Computed values

Calculations on the band of the Si-O stretch of OH bonded to Si (mixed with the bend of OH bonded to Si; motion of the slab's own bonds; the higher in wavenumber of 2 such; one mode per cell) at the reacting site before the step O-SiMe3* + SiH2(NEt2)2 → O-SiH2(NEt2)* + SiMe3(NEt2) (earlier: SiMe3(NMe2) binds at O-H and loses NMe2 as HNMe2) on hydroxylated (101) face of α-cristobalite SiO2 with 4.9 OH nm⁻² present as single silanols (1.6 nm² cell) with r2SCAN+rVV10 (remark: not checked against measurements) yield an infrared intensity (per cell, field normal to the surface) of 2.4 km/mol.